{"compound": "orthorhombic K2BaCuN6O12", "space_group": "Fmmm", "method": "DFT-HSE06", "calculated widest gap near the Fermi level [eV]": 2.710, "calculated gap between filled and empty levels [eV]": 2.710, "largest spin moment on one atom [μB]": 0.669}
{"compound": "orthorhombic KH2N", "space_group": "P21212", "system": "neutral interstitial nitrogen (N_i), cell size N_atoms = 32", "method": "ωB97X", "calculated widest gap near the Fermi level [eV]": 7.826, "calculated gap between filled and empty levels [eV]": 7.826, "net spin moment of the cell [μB]": 1, "largest spin moment on one atom [μB]": 0.336}
{"compound": "In3AlN4", "space_group": "Pc", "system": "O substituting for N (site 4 of 4), 1 in 16", "method": "TASK", "calculated widest gap near the Fermi level [eV]": 1.287, "calculated gap between filled and empty levels [eV]": 0.000}
{"compound": "trigonal HfZr2SnSe8", "space_group": "P-3m1", "system": "lead-for-tin substitution (Pb_Sn), 1 out of 4", "method": "DSH", "calculated widest gap near the Fermi level [eV]": 0.550, "calculated gap between filled and empty levels [eV]": 0.550}